First-principles data

According to HSE06, H-decorated O vacancy near the interface of amorphous HfO$_{2}$ on amorphous InGaZn$_{4}$O$_{7}$ (1.8 Å deep in a-InGaZn$_{4}$O$_{7}$, measured from interface 1) (remark: one site in one model; a lower structure may be missing; the passivant doesn't stay bonded at the defect; its depth differs with its charge; not checked against measurements) has an energy to release H to an interstitial site 5.8 Å into amorphous InGaZn$_{4}$O$_{7}$, Fermi level at the VBM of amorphous InGaZn$_{4}$O$_{7}$ of 0.28 eV, a binding energy versus interstitial H 5.8 Å into amorphous InGaZn$_{4}$O$_{7}$, positive if bound, E$_{F}$ at the center of the a-InGaZn$_{4}$O$_{7}$ band gap of 0.28 eV and an E$_{b}$ (positive if bound) vs. interstitial H 5.8 Å into amorphous InGaZn$_{4}$O$_{7}$, E$_{F}$ at the conduction band minimum of amorphous InGaZn$_{4}$O$_{7}$ of 0.28 eV.